Calculated properties

DFT (PBEsol) predicts that a triclinic Ba2 N3 P1(001) slab (P$\bar{1}$, No. 2) (12.5 Å thick film) has a surface energy σ of 0.82 J m-2.
MACE-MPA-0 (machine-learned potential) gives the (101) surface of MoCr4 (I4/m) (10.6 Å film) a surface energy σ of 3.14 J m-2.
DFT (r2SCAN) predicts that an orthorhombic Cs1 H2 O2 P1(100) slab (Pnma, No. 62) (12.7 Å thick film) has a surface energy σ of 0.16 J m-2.
hybrid DFT (HSE06) gives a tetragonal ordered IrIn$_{0.2}$Al$_{0.8}$(101) slab (P4/mmm, No. 123) (8.8 Å thick film) (remark: doubtful: it includes the strain energy of another functional's geometry) a surface energy σ of 2.73 J m-2.